DFT results

Q: What does binary-encounter-Bethe (BEB) theory on Hartree-Fock orbitals with an ωB97M-V threshold give for gaseous Sn(acac)2 (name: bis(acetylacetonato)tin) (remark: not checked against measurements)?
A: The total electron-impact ionization cross section at 10 eV is 0.604 Å², the total electron-impact ionization cross section at 12 eV is 1.74 Å², the total electron-impact ionization cross section at 15 eV is 3.89 Å², the total electron-impact ionization cross section at 20 eV is 9.75 Å², the total electron-impact ionization cross section at 30 eV is 19.4 Å² and the total electron-impact ionization cross section at 50 eV is 28.2 Å².

Q: What does binary-encounter-Bethe (BEB) theory on Hartree-Fock orbitals with an ωB97M-V threshold give for gaseous NbFCl2 (name: dichlorofluoroniobium) (remark: not checked against measurements; Hartree-Fock's electronic state may differ from DFT's)?
A: The total electron-impact ionization cross section at 10 eV is 0.119 Å², the total electron-impact ionization cross section at 12 eV is 0.334 Å², the total electron-impact ionization cross section at 15 eV is 1.36 Å², the total electron-impact ionization cross section at 20 eV is 3.91 Å², the total electron-impact ionization cross section at 30 eV is 7.40 Å² and the total electron-impact ionization cross section at 50 eV is 10.3 Å².

Task: estimate the binary-encounter-Bethe (BEB) theory on Hartree-Fock orbitals with an ωB97M-V threshold result for gaseous Ti(SiCl3)Cl3 (name: trichloro(trichlorosilyl)titanium) (remark: not checked against measurements; Hartree-Fock's electronic state may differ from DFT's).
Answer: total electron-impact ionization cross section at 10 eV 0.00934 Å², total electron-impact ionization cross section at 12 eV 0.244 Å², total electron-impact ionization cross section at 15 eV 1.82 Å², total electron-impact ionization cross section at 20 eV 7.49 Å², total electron-impact ionization cross section at 30 eV 15.2 Å² and total electron-impact ionization cross section at 50 eV 21.4 Å²

Q: What does binary-encounter-Bethe (BEB) theory on Hartree-Fock orbitals with an ωB97M-V threshold give for gaseous SrBr2 (name: strontium dibromide) (remark: not checked against measurements)?
A: The total electron-impact ionization cross section at 10 eV is 0.0798 Å², the total electron-impact ionization cross section at 12 eV is 1.66 Å², the total electron-impact ionization cross section at 15 eV is 4.51 Å², the total electron-impact ionization cross section at 20 eV is 7.90 Å², the total electron-impact ionization cross section at 30 eV is 11.2 Å² and the total electron-impact ionization cross section at 50 eV is 12.9 Å².

Q: What does binary-encounter-Bethe (BEB) theory on Hartree-Fock orbitals with an ωB97M-V threshold give for gaseous [CuH]2 (name: copper monohydride dimer) (remark: not checked against measurements; its ionization threshold is unsure; Hartree-Fock's electronic state may differ from DFT's)?
A: The total electron-impact ionization cross section at 10 eV is 0.322 Å², the total electron-impact ionization cross section at 12 eV is 0.738 Å², the total electron-impact ionization cross section at 15 eV is 1.50 Å², the total electron-impact ionization cross section at 20 eV is 2.90 Å², the total electron-impact ionization cross section at 30 eV is 4.77 Å² and the total electron-impact ionization cross section at 50 eV is 6.46 Å².

Task: estimate the binary-encounter-Bethe (BEB) theory on Hartree-Fock orbitals with an ωB97M-V threshold result for gaseous RhS (name: rhodium monosulfide) (remark: not checked against measurements; Hartree-Fock's electronic state may differ from DFT's).
Answer: total electron-impact ionization cross section at 10 eV 0.383 Å², total electron-impact ionization cross section at 12 eV 1.24 Å², total electron-impact ionization cross section at 15 eV 2.69 Å², total electron-impact ionization cross section at 20 eV 4.83 Å², total electron-impact ionization cross section at 30 eV 7.38 Å² and total electron-impact ionization cross section at 50 eV 9.16 Å²

Task: estimate the binary-encounter-Bethe (BEB) theory on Hartree-Fock orbitals with an ωB97M-V threshold result for gaseous InCpCl2 (name: dichloro(cyclopentadienyl)indium) (remark: not checked against measurements).
Answer: total electron-impact ionization cross section at 10 eV 0.254 Å², total electron-impact ionization cross section at 12 eV 0.940 Å², total electron-impact ionization cross section at 15 eV 3.07 Å², total electron-impact ionization cross section at 20 eV 7.44 Å², total electron-impact ionization cross section at 30 eV 13.5 Å² and total electron-impact ionization cross section at 50 eV 18.8 Å²

Task: estimate the binary-encounter-Bethe (BEB) theory on Hartree-Fock orbitals with an ωB97M-V threshold result for gaseous GeH(OMe) (name: hydrido(methoxo)germanium) (remark: not checked against measurements).
Answer: total electron-impact ionization cross section at 10 eV 0.152 Å², total electron-impact ionization cross section at 12 eV 0.617 Å², total electron-impact ionization cross section at 15 eV 1.57 Å², total electron-impact ionization cross section at 20 eV 3.32 Å², total electron-impact ionization cross section at 30 eV 5.87 Å² and total electron-impact ionization cross section at 50 eV 7.81 Å²

Q: What does binary-encounter-Bethe (BEB) theory on Hartree-Fock orbitals with an ωB97M-V threshold give for gaseous ScH2(OH) (name: dihydrido(hydroxo)scandium) (remark: not checked against measurements; Hartree-Fock's electronic state may differ from DFT's)?
A: The total electron-impact ionization cross section at 10 eV is 0.0577 Å², the total electron-impact ionization cross section at 12 eV is 0.563 Å², the total electron-impact ionization cross section at 15 eV is 1.61 Å², the total electron-impact ionization cross section at 20 eV is 3.20 Å², the total electron-impact ionization cross section at 30 eV is 5.08 Å² and the total electron-impact ionization cross section at 50 eV is 6.31 Å².

Task: estimate the binary-encounter-Bethe (BEB) theory on Hartree-Fock orbitals with an ωB97M-V threshold result for gaseous TaF2Cl2 (name: dichlorodifluorotantalum) (remark: not checked against measurements; Hartree-Fock's electronic state may differ from DFT's).
Answer: total electron-impact ionization cross section at 10 eV 0.139 Å², total electron-impact ionization cross section at 12 eV 0.302 Å², total electron-impact ionization cross section at 15 eV 0.930 Å², total electron-impact ionization cross section at 20 eV 3.16 Å², total electron-impact ionization cross section at 30 eV 6.82 Å² and total electron-impact ionization cross section at 50 eV 10.1 Å²

Task: estimate the binary-encounter-Bethe (BEB) theory on Hartree-Fock orbitals with an ωB97M-V threshold result for gaseous Mg(NH2)(OtBu) (name: amido(tert-butoxo)magnesium) (remark: not checked against measurements).
Answer: total electron-impact ionization cross section at 10 eV 0.180 Å², total electron-impact ionization cross section at 12 eV 0.721 Å², total electron-impact ionization cross section at 15 eV 2.21 Å², total electron-impact ionization cross section at 20 eV 6.02 Å², total electron-impact ionization cross section at 30 eV 11.6 Å² and total electron-impact ionization cross section at 50 eV 16.3 Å²

Task: estimate the binary-encounter-Bethe (BEB) theory on Hartree-Fock orbitals with an ωB97M-V threshold result for gaseous YH(OMe)2 (name: hydridodimethoxoyttrium) (remark: not checked against measurements; Hartree-Fock's electronic state may differ from DFT's).
Answer: total electron-impact ionization cross section at 10 eV 0.241 Å², total electron-impact ionization cross section at 12 eV 0.859 Å², total electron-impact ionization cross section at 15 eV 2.34 Å², total electron-impact ionization cross section at 20 eV 5.07 Å², total electron-impact ionization cross section at 30 eV 9.03 Å² and total electron-impact ionization cross section at 50 eV 12.4 Å²

Q: What does binary-encounter-Bethe (BEB) theory on Hartree-Fock orbitals with an ωB97M-V threshold give for gaseous SiCl2I2 (name: dichlorodiiodosilane) (remark: not checked against measurements)?
A: The total electron-impact ionization cross section at 10 eV is 0.0543 Å², the total electron-impact ionization cross section at 12 eV is 0.984 Å², the total electron-impact ionization cross section at 15 eV is 3.65 Å², the total electron-impact ionization cross section at 20 eV is 8.40 Å², the total electron-impact ionization cross section at 30 eV is 14.1 Å² and the total electron-impact ionization cross section at 50 eV is 17.9 Å².

Task: estimate the binary-encounter-Bethe (BEB) theory on Hartree-Fock orbitals with an ωB97M-V threshold result for gaseous tBuNHNH2 (name: tert-butylhydrazine) (remark: not checked against measurements).
Answer: total electron-impact ionization cross section at 10 eV 0.143 Å², total electron-impact ionization cross section at 12 eV 0.505 Å², total electron-impact ionization cross section at 15 eV 1.69 Å², total electron-impact ionization cross section at 20 eV 4.88 Å², total electron-impact ionization cross section at 30 eV 9.93 Å² and total electron-impact ionization cross section at 50 eV 14.4 Å²

Task: estimate the binary-encounter-Bethe (BEB) theory on Hartree-Fock orbitals with an ωB97M-V threshold result for gaseous SbH2(NHMe) (name: dihydrido(methylamido)antimony) (remark: not checked against measurements).
Answer: total electron-impact ionization cross section at 10 eV 0.299 Å², total electron-impact ionization cross section at 12 eV 1.04 Å², total electron-impact ionization cross section at 15 eV 2.40 Å², total electron-impact ionization cross section at 20 eV 4.82 Å², total electron-impact ionization cross section at 30 eV 8.10 Å² and total electron-impact ionization cross section at 50 eV 10.4 Å²

Task: estimate the binary-encounter-Bethe (BEB) theory on Hartree-Fock orbitals with an ωB97M-V threshold result for gaseous MnO (name: manganese monoxide) (remark: not checked against measurements; its ionization threshold is unsure; Hartree-Fock's electronic state may differ from DFT's).
Answer: total electron-impact ionization cross section at 10 eV 0.196 Å², total electron-impact ionization cross section at 12 eV 0.501 Å², total electron-impact ionization cross section at 15 eV 1.06 Å², total electron-impact ionization cross section at 20 eV 1.98 Å², total electron-impact ionization cross section at 30 eV 3.24 Å² and total electron-impact ionization cross section at 50 eV 4.28 Å²